crystal	space group	case	theory	remark	surface energy per unit area [J m⁻²]
Ni2RhSc3Sn3 (10-10) surface	P-62m, hexagonal	12.6 Å film	HSE06	doubtful: it includes the strain energy of another functional's geometry	1.60
Zr4Ag3	I4/mmm	(100) surface, 6.7 Å film	LDA	doubtful: it includes the strain energy of another functional's geometry	2.09
AsGa5P2Sb2 (100) surface	Imm2, orthorhombic	8.1 Å film	r2SCAN+rVV10	-	0.77
LaSc5Zn4 (110) surface	P4/mmm, tetragonal	4.7 Å film	PBEsol	-	1.31
Au3Ca2Pd2 (001) surface	C2/m, monoclinic	6.4 Å film	r2SCAN+SOC	doubtful: it includes the strain energy of another functional's geometry	1.21
GeTh2 (101) surface	I4/mcm, tetragonal	6.9 Å film	r2SCAN+rVV10	-	1.54
CaMg5Sn6 (010) surface	C2/m, monoclinic	7.2 Å film	rev-vdW-DF2	doubtful: it includes the strain energy of another functional's geometry	0.55
Ag2GeSr2 (010) surface	C2/c, monoclinic	6.0 Å film	r²SCAN	-	0.74